Computed values

With LDA on r²SCAN+rVV10 geometries, we obtain for a shorted capacitor of polar (Pca21) Hf0.5Zr0.5O2 (001) between N-ended TiN(111) electrodes (8 cation planes thick, ordered alloy, rock-salt TiN strained to fit the film, abrupt single-domain model, polarization counted from cubic fluorite, with 1/2 O added for each outermost cation at its top interface, polarized toward the top interface) (remark: the same calculation in HSE06 missed its lab check; an electrode reconstructed) an electron barrier height for polarization directed away from the interface of 1.95 eV, an electron Schottky barrier height with polarization pointing toward the interface of 2.32 eV, a p-type SBH (polarization away from the interface) of 2.04 eV and a hole SBH at the interface on the head side of the polarization vector of 1.66 eV.
Calculations on W on Al's site in alpha-Al2O3 (R-3c) (net spin 2 μB at charge -1 and 1 μB at charge -2) with HISS (remark: one charge is never the lowest (negative U); a lower state was found; such values missed their lab check) yield an energy released on relaxing charge state -1 from the equilibrium geometry of charge state -2 to its own of 2.79 eV, a S (q = -1, from the q = -2 geometry) of 75, an effective vibrational energy ħΩ of the charge -1 state along the -1/-2 configuration coordinate of 34 meV, an energy released on relaxing charge state -2 from the equilibrium geometry of charge state -1 to its own of 1.05 eV, a S (q = -2, from the q = -1 geometry) of 26 and an effective vibrational energy ħΩ of the charge -2 state along the -1/-2 configuration coordinate of 30 meV.
With BEEF-vdW on rescaled rev-vdW-DF2 geometries, we obtain for the Al-terminated NiAl(100) slab with C substituted at one Al site 5.7 Å below the surface (C displaced from the lattice site after relaxation) (remark: the same calculation in rev-vdW-DF2 missed its lab check on pure metals; the clean slab may be magnetic; a host atom moved far off its site; metastable, as a structure with a displaced host atom lies lower) a reaction energy for C substitution on the Al site, consuming CH4(g) and producing 2 H2(g) and Al(s) of 5.47 eV.
With RPBE, we obtain for interfacial C at coincident W(001)/TiN(001) (interfacial solute density of one atom per 0.80 nm², 8:9 surface cells in coincidence at 45°, TiN side strained by -0.2% and -0.2%) (remark: the same calculation in r2SCAN missed its lab check; an idealized interface, with no sites tried inside the TiN) a Rice-Wang change in work of separation per solute atom, solute on the TiN fracture surface (negative if embrittling) of 2.76 eV.
Calculations on a complex of C on the N site and B on the Al site in wurtzite AlN (charge +2, spin 1/2, about Cs symmetry, nucleus: N with 1 B at 1.51 Å and 3 Al at 1.92 to 2.00 Å, 2.57 Å from the atom with the most spin, mean of 2 alike) with r²SCAN on HSE06 geometries (remark: the sign means little, as η is near 1) yield a ¹⁴N nuclear quadrupole coupling constant of -1.22 MHz.
Calculations on Cl trapped at a vacancy of Zr in ZrSi2 (Cmcm) (Cl environment: 3 Zr + 7 Si, off-lattice host Si) with DFT (r2SCAN) yield a shortest chlorine-zirconium distance of 2.70 Å, a shortest chlorine-silicon distance of 2.75 Å, a distance from Cl to the nearest ideal Si lattice site (vacant) of 0.22 Å and a Cl displacement from the center of the nearest Zr vacancy of 3.0 Å.
With DFT (r2SCAN), we obtain for GB diffusion of Ru in the Σ5 (210)[001] symmetric tilt GB of fcc Ir (remark: this method missed its lab check; not relaxed in its magnetic state) a change in diffusion activation energy from bulk to boundary (direction of lowest activation energy) of -1.61 eV and a ΔQ + E_seg for the direction of lowest activation energy, with ΔQ = Qgb − Q_bulk of -1.63 eV.
With TASK on r²SCAN+rVV10 geometries, we obtain for a short-circuited TiN(111)/Al0.67Sc0.33N(0001)/TiN(111) capacitor with a wurtzite film and Ti-terminated electrodes (8 cation planes thick, ordered alloy with zigzag chains of the rarer cation, rock-salt TiN strained to fit the film, abrupt single-domain model, with 1 N removed and 1 O added for each outermost cation at its top interface, polarized away from the top interface) (remark: not checked against measurements; the electrode is strained by up to 5.6%) an out-of-plane electric field in the film (negative when opposite to the polarization) of 4.1 MV/cm.
Calculations on a bilayer of GaSe-type Ga2SSe (S-Ga-Ga-Se from the bottom) on SnS2 in AbC CbbC stacking (stacking written from the bottom layer up, anion sites capitalized, lattice mismatch fully accommodated by strain) with rev-vdW-DF2 (remark: not checked against measurements; sensitive to the choice of valence shells) yield an energy relative to AbC AccA stacking of 71.34 meV per unit cell and an interlayer separation measured between the facing planes of atoms of 3.705 Å.
Calculations on ZrO2:(Mg,Nb) in the polar Pca2₁ phase, on 6.25% and 12.5% of cation sites respectively (stress-free, one Zr26Nb4Mg2O64 SQS, homogeneous ferroelectric reversal, oxygen shifting across the cation planes via the Pbcm phase) with DFT (r2SCAN) (remark: the same calculation in r2SCAN+rVV10 missed its lab check; real films switch at far lower fields) yield a theoretical intrinsic coercivity from the steepest slope of the polarization-reversal path, forward of 14.3 MV/cm and an intrinsic coercive field from the maximum slope of the switching path, backward of 16.1 MV/cm.
With LAK on r²SCAN geometries, we obtain for AlP:Ge (F-43m, N_Ge = 3.8×10²⁰ cm⁻³, 1.56% of P sites) (periodic impurity array (q = 0), undoped r2SCAN latt. params., site sym. 3m, w/o SOC) (remark: not checked against measurements; another form is close in energy, and other methods may prefer it; the valence band edge is ill-defined) a calculated second-lowest minority-spin impurity band in the forbidden gap, mean energy relative to the valence band edge of 0.92 eV, a calculated E_min − E_VBM of the second-lowest minority-spin in-gap impurity band of 0.82 eV, a calculated upper edge of the second-lowest minority-spin in-gap impurity band relative to the VBM of 1.06 eV, an occupancy of the second-lowest minority-spin band of impurity states in the forbidden gap of 0.0 %, a Ge share of the second-lowest minority-spin impurity band in the gap of 38 % and a projected weight on the germanium dopant's neighbours of the second-lowest minority-spin impurity band in the band gap of 20 %.
Calculations on C on B's site next to Si on B's site in h-BN (P63/mmc) (at the measured lattice, charge +1, spin 1/2, about C1 symmetry, nucleus: N with 2 B at 1.43 to 1.44 Å and 1 Si at 1.68 Å, 1.68 Å from the atom with the most spin) with DD-PBE0 on HSE06 geometries yield an isotropic part of the nitrogen-14 hyperfine tensor of 18.1 MHz, a dipolar hyperfine coupling T of ¹⁴N (A∥ = A_iso + 2T) of 3.86 MHz, a ¹⁴N nuclear quadrupole coupling constant of -1.30 MHz and a net unpaired spin inside the atomic Voronoi polyhedron of 0.069 electrons.
With hybrid DFT (HSE06), we obtain for Fe on the Ge site in rutile GeO2 (charge +1, spin 3/2, about D2h symmetry, nucleus: Ge with 6 O at 1.87 to 1.97 Å, 3.47 Å from the atom with the most spin, mean of 4 alike) a net unpaired spin inside the atomic Voronoi polyhedron of 0.001 electrons, a s contribution to the site's PAW-sphere spin magnetisation of 0.001 electrons and a site-projected net spin of p character (PAW sphere) of 0.001 electrons.
With r²SCAN+rVV10, we obtain for the reaction CH3* + H* → CH4(g) (recombinative desorption) at two bonded surface atoms (Ga-CH3 and As-H) on otherwise uncovered (110) GaAs at a lateral lattice strain of +1.5% (surface cell area 1.39 nm²) a zero-point energy correction to the activation energy of -0.07 eV and a ZPE correction to the reaction energy, with separated products as the final state of 0.03 eV.
Calculations on P migration by the interstitial mechanism in Ta2N (P-31m) (at rest P takes a site of N and pushes that atom out, at the highest saddle for diffusion within the (001) plane, P next to 6 Ta and 2 N, host Ta displaced off the lattice sites) with DFT (r2SCAN) yield a lower vibrational energy ħω of P perpendicular to the migration path (host atoms fixed) of 39 meV and a vibrational quantum of P for the higher of two modes orthogonal to the reaction coordinate (rigid host) of 81 meV.
Calculations on interstitial Ge at the Frank partial of interstitial type in Si (Fd-3m) (Burgers vector 1/3⟨111⟩, line along ⟨110⟩, fault plane (111), core structure: 5/7 ring, with every atom fourfold, one defect per 15.4 Å of line) with HSE06 on r²SCAN geometries (remark: not checked against measurements) yield a stable q (core site, EF − EV = Eg/2) of 0.00 e, a most stable charge state in the bulk with the Fermi level at mid-gap of 2 e and a Fermi level above the bulk VBM at which the defect in the bulk changes between charge states +2 and 0 of 0.63 eV.